formula	system	method	remark	segregation energy from the ninth atomic layer to the top atomic layer (negative if favourable) [eV]	E$_{seg}$(9→2), negative if favourable [eV]	E$_{seg}$ (9th → 3rd atomic layer, between the dimer rows), negative when favorable [eV]	energy to move the atom from the ninth to the third atomic layer below a dimer row, negative if favourable [eV]	segregation energy, ninth to fourth atomic layer between the dimer rows, negative values favorable [eV]	E(layer 4, under a dimer row) − E(layer 9), negative if favorable [eV]
H-terminated Si(001)-(2×1) under −1.5% biaxial strain	neutral In atom on Si's site, simulation cell of area 2.29 nm²	RPBE//r2SCAN+rVV10	r2SCAN+rVV10 missed its lab check	-0.52	-0.23	-0.41	0.07	-0.28	0.24